## Nb$_{4}$Ta$_{4}$SiGe$_{3}$ (space group Amm2, #38)
DFT-LDA results
remark: doubtful
density of electronic states g(E) within roughly 0.4 eV on either side of the Fermi level: 0.561 states/eV per atom